DFT results

Crystal  Space group  Functional  Remark  Magnetic moment [μB/atom]
Rb4SeBr2  I41/amd  r2SCAN+rVV10  -  0.00
Mo24AuSi7  Im-3  DFT (r2SCAN)  -  0.00
RbMo3S3  P63/m  DFT (r2SCAN)  -  0.00
Pt15TcSe16  Fmmm  DFT (r2SCAN)  -  0.00
W15MoB16  C2  DFT (r2SCAN)  -  0.00
Sc2V3O8  P-1  r2SCAN+U  -  0.00
Sc3BO6  Cmc21  DFT (r2SCAN)  -  0.00
HfTi4N4  Cm  r2SCAN+rVV10  -  0.00
Hf7SiO16  P1  r2SCAN+rVV10  -  0.00
Nb3MoSe8  P63/mmc  r2SCAN+rVV10  the magnetic order is undecided  0.00
ScSnTe3  P21/m  DFT (r2SCAN)  -  0.00
LiLa2S3  C2/m  DFT (r2SCAN)  -  0.00
Ta7V6  R-3m  DFT-PBEsol  -  0.00
bridgmanite (magnesium metasilicate)  -  DFT (r2SCAN)  -  0.00
BaSc2Bi2O  P4/mmm  DFT (r2SCAN)  -  0.00
Ge5F12  P21/c  DFT (r2SCAN)  -  0.00
Ta5Ga2Ge  I4/mcm  DFT (r2SCAN)  -  0.00
body-centered cubic potassium  -  DFT (r2SCAN)  -  0.00
AlThSbO6  P-31c  hybrid DFT (HSE06)  -  0.00
Zr2Zn2Al  Fdd2  DFT (r2SCAN)  the magnetic order is undecided  0.15
Li24CoNb7O32  Cm  DFT (r2SCAN)  -  0.00
Ti6TaRe2  C2/m  DFT (r2SCAN)  -  0.00
Pd5InSe2  I4/mmm  r2SCAN+rVV10  -  0.00
CaB2N2H10 (calcium amidoborane)  C2  r2SCAN+rVV10  -  0.00
Pm3Au5  P-62m  DFT (r2SCAN)  4f moments left out  0.00
monoclinic strontium orthosilicate  -  hybrid DFT (HSE06)  -  0.00
Sc3As2Te  I4/mmm  DFT (r2SCAN)  -  0.00
Y3CuO6  P-1  DFT (r2SCAN)  -  0.00
ErRh4Ge6  I-42m  DFT (r2SCAN)  4f moments left out  0.00
NiBe2  Fddd  DFT (r2SCAN)  -  0.00
LiIn11(PF6)12  P-3m1  DFT (r2SCAN)  -  0.00
Mg2ZrSn(SO4)6  R3  r2SCANh  -  0.00